Calculated properties

Crystal & Symmetry & Method & Result \\
\hline
K3Y2CrSe6 & C2/m & r2SCAN+rVV10 & effective mass of holes at 2° to the a-axis 0.60 m_e; m$_h$* along b 0.68 m_e; m$_h$* (2° from c*) 3.8 m_e \\
trigonal KTlCr$_2$O$_8$ & P$\bar{3}$, No. 147 & DFT-r2SCAN & ab-plane hole mass 4.1 m_e; hole effective mass along the c axis 5.4 m_e \\